DFT results

formula	symmetry	system	method	result	measured
diamond (carbon)	-	-3% isotropic strain within the (110) plane	LDA	calculated smallest direct gap 5.149 eV	unstrained C (diamond, Fd-3m): smallest direct gap 7.4 eV (298 K)
chalcopyrite NaPN2	I-42d, No. 122	-	HSE06@PBE	calculated smallest direct gap 6.317 eV	-
B3 magnesium telluride	-	+2.4% strain along [110], no Poisson relaxation	LC-ωPBE	calculated smallest direct gap 7.659 eV	unstrained MgTe (zincblende, F-43m): band gap 3.4 eV (direct, low temperature)
Al2ZrO5	Cmcm, No. 63	-	sX-LDA	calculated smallest direct gap 6.476 eV	-
ordered Mg0.5Hg0.5SnP2	I-4, No. 82	+0.8% [001] uniaxial strain	DD-RSH-CAM	calculated smallest direct gap 1.274 eV	-
selenious anhydride	Fdd2, No. 43	-	DD-r2SCANH+SOC	calculated smallest direct gap 5.394 eV	-
ordered In0.5Al0.5As0.5Sb0.5	Pmm2, No. 25	+2.4% strain along [010], no Poisson relaxation	HISS+SOC	calculated smallest direct gap 0.932 eV; E_strain 5.601 meV atom⁻¹; tension-positive uniaxial stress 2.611 GPa	-
hydrogen	I4/mmm, No. 139	pressure: 2 GPa	HSE06+D3	calculated smallest direct gap 10.44 eV	H2 (solid, P63/mmc): optical gap 10.9 eV (electronic excitation threshold at zero pressure)